DFT results

formula  space group  method  remark  electron band mass [m₀]
Ca₄ZnO₅  No. 79  GGA-PBEsol  -  0.41
RbNaLi₂S₂  No. 99  TASK  -  0.47
AgAlSnTe4  I-4  GGA-PBEsol  -  0.32
Ag₂CdHfS₂Te₂  No. 42  optB88-vdW  doubtful  0.68
MgBi2F8  C2/m  r²SCAN  -  1.23
Cd2Zn2STe3  Amm2  GGA-PBEsol  doubtful: the gap is so narrow that the bands may be inverted  0.07
PtSn₃S₈  No. 166  r²SCAN  -  0.49
ScInO₃  No. 62  r²SCAN  -  0.43
Sr₄Y₃Sc₅O₁₆  No. 6  r²SCAN+D3(BJ)-ATM  -  0.87
CdGe₂I₆  No. 12  SCAN+rVV10  -  0.42
BiGeSbSe₄  No. 160  r²SCAN+rVV10  -  0.95
La₃H₂FCl₆  No. 8  r²SCAN+D3(BJ)  doubtful  7.83